DFT results

crystal; space group; case; functional; result
ullmannite-type IrSbSe; P213, cubic; -; TASK; "onset energy of strong light absorption (abs. coeff. 10/μm) 2.260 eV; R at 589 nm 42.08 %; n at 589 nm 4.674; Im(ñ) at 589 nm 0.295; n at 193 nm 1.875; Im(ñ) at 193 nm 2.408"
perovskite ZnGeO3; Pnma, orthorhombic; point defect As(Zn), 1 in every 8 substituted; GGA-PBEsol; substitutional energy 3.10 eV
Ni2Ge; P-62m, hexagonal; point defect As(Ge) (site 1 of 2), 1 in every 9 substituted; optB86b-vdW; density of electronic states g(E) within roughly 0.4 eV on either side of the Fermi level 0.378 states/eV per atom
Be12Ti; I4/mmm; Hf substituting for Ti, 1 in 4; PET-MAD-S 1.6 (machine-learned potential); substitutional energy -0.14 eV